4H-silicon carbide, phosphorus–vacancy complex (P_Si–V_Si), hk configuration on the Si sublattice, M = 2 μB (q = +1) and 3 μB (q = 0), metastable geometry in the +1 charge state; HSE06 (remark: the same atoms are lower as another defect; may be a broken-symmetry spin state; the spin is unsure; such energies were too low in their lab check); photon energy of vertical emission on electron capture at charge +1, if radiative 2.11 eV; optical ionization energy (vertical) for electron detrapping from charge 0 2.64 eV; vertical photoluminescence energy for hole capture at charge 0 0.50 eV; vertical valence-band-to-defect transition energy, initial charge +1 1.03 eV
monoclinic hafnium oxide [P2_1/c], vacancy–vacancy complex (V_O–V_O), O sites with 4 Hf ligands, mean bond length 2.20 Å, and 3 Hf ligands, mean bond length 2.08 Å, net spin moment 1 μB when the charge is +1 and 0 μB when it is 0; HISS (remark: the host also self-traps holes; such values missed their lab check); vertical photoluminescence energy for hole capture at charge 0 3.97 eV; vertical valence-band-to-defect transition energy, initial charge +1 5.60 eV